Q: What does PET-OMat-S (machine-learned potential) give for ordered Si₀.₈₇₅Ge₀.₁₂₅ in P4̄3m?
A: The energy of mixing from Ge and Si in the Fd-3m structure is 7.974 meV/atom.